{"formula": "Au2ZnAt4", "sg": "I-42m", "case": "(101) surface, 17.1 Å film", "xc": "GGA-PBEsol", "mean nearest-neighbour distance [Å]": 2.724, "vertical distance between the film's topmost and bottommost nuclei [Å]": 15.98, "minimum interatomic distance [Å]": 2.669}
{"formula": "CsInBr3", "sg": "P-1", "case": "(010) surface, 7.5 Å film", "xc": "HSE", "mean nearest-neighbour distance [Å]": 2.777, "vertical distance between the film's topmost and bottommost nuclei [Å]": 5.436, "minimum interatomic distance [Å]": 2.552}
{"formula": "MoRh2Al", "sg": "P4/mmm", "case": "(110) surface, 6.0 Å film", "xc": "r²SCAN", "mean nearest-neighbour distance [Å]": 2.547, "vertical distance between the film's topmost and bottommost nuclei [Å]": 4.429, "minimum interatomic distance [Å]": 2.506}
{"formula": "rhodium(III) bromide", "sg": "C2/m, no. 12", "case": "nanosheet, 4 layers thick", "xc": "HSE06+D3", "mean nearest-neighbour distance [Å]": 2.474, "geometric thickness (center to center of the outermost atoms) [Å]": 21.56, "average layer spacing d_avg [Å]": 6.256}
{"formula": "Pt₄S₂Se₃Te₃", "sg": "Cm, no. 8", "case": "nanosheet, 1-layer-thick film", "xc": "r²SCAN+D3(BJ)", "mean nearest-neighbour distance [Å]": 2.507, "geometric thickness (center to center of the outermost atoms) [Å]": 8.271, "lattice constant a [Å]": 3.768, "unit-cell parameter b [Å]": 6.512}
{"formula": "Au3Sn2Sb", "case": "(110) film, about 13 Å thick (on the ordered crystal's own axes), with Si for the outermost Sn", "xc": "GGA-PBEsol", "mean nearest-neighbour distance [Å]": 2.577, "geometric thickness (center to center of the outermost atoms) [Å]": 11.03, "shortest interatomic distance between a substituted site and the remainder of the film [Å]": 2.415}
{"formula": "Al₂Pt₃", "sg": "P6₃/mmc, no. 194", "case": "(101̄0) facet, 9.3 Å slab", "xc": "r²SCAN", "mean nearest-neighbour distance [Å]": 2.498, "vertical distance between the film's topmost and bottommost nuclei [Å]": 7.566, "minimum interatomic distance [Å]": 2.442}
{"formula": "RhW", "sg": "Pmma, no. 51", "case": "(100) facet, 6.6 Å slab", "xc": "r²SCAN", "mean nearest-neighbour distance [Å]": 2.655, "vertical distance between the film's topmost and bottommost nuclei [Å]": 4.368, "minimum interatomic distance [Å]": 2.636}
{"formula": "Au₄Nb", "sg": "I4/mmm, no. 139", "case": "(101) facet, 5.7 Å slab", "xc": "r²SCAN", "mean nearest-neighbour distance [Å]": 2.774, "vertical distance between the film's topmost and bottommost nuclei [Å]": 6.273, "minimum interatomic distance [Å]": 2.647}
{"formula": "ZnRh₃Nb₂", "sg": "P4/mmm, no. 123", "case": "(110) facet, 6.1 Å slab", "xc": "r²SCAN", "mean nearest-neighbour distance [Å]": 2.612, "vertical distance between the film's topmost and bottommost nuclei [Å]": 4.564, "minimum interatomic distance [Å]": 2.558}
{"formula": "PdCoV₂", "sg": "P4/mmm, no. 123", "case": "(110) facet, 5.5 Å slab", "xc": "r²SCAN", "mean nearest-neighbour distance [Å]": 2.444, "vertical distance between the film's topmost and bottommost nuclei [Å]": 3.906, "minimum interatomic distance [Å]": 2.325}
{"formula": "Y₄C₂Te", "sg": "R3̄m, no. 166", "case": "(112̄0) facet, 3.7 Å slab", "xc": "r²SCAN", "mean nearest-neighbour distance [Å]": 2.395, "vertical distance between the film's topmost and bottommost nuclei [Å]": 2.964, "minimum interatomic distance [Å]": 2.259}
{"formula": "Bi3SbTe6", "sg": "P21/m", "case": "(010) surface, 8.6 Å film", "xc": "GGA-PBEsol", "mean nearest-neighbour distance [Å]": 2.895, "vertical distance between the film's topmost and bottommost nuclei [Å]": 7.076, "minimum interatomic distance [Å]": 2.815}
{"formula": "Zn₇AuPt₂", "sg": "P3m1, no. 156", "case": "(112̄0) facet, 6.4 Å slab", "xc": "r²SCAN", "mean nearest-neighbour distance [Å]": 2.533, "vertical distance between the film's topmost and bottommost nuclei [Å]": 4.937, "minimum interatomic distance [Å]": 2.479}
{"formula": "CoZrSi", "sg": "Pnma, no. 62", "case": "(001) facet, 10.6 Å slab", "xc": "r²SCAN", "mean nearest-neighbour distance [Å]": 2.417, "vertical distance between the film's topmost and bottommost nuclei [Å]": 9.373, "minimum interatomic distance [Å]": 2.241}
{"formula": "FeTi₄", "sg": "I4/m, no. 87", "case": "(100) facet, 7.1 Å slab", "xc": "r²SCAN", "mean nearest-neighbour distance [Å]": 2.466, "vertical distance between the film's topmost and bottommost nuclei [Å]": 6.217, "minimum interatomic distance [Å]": 2.388}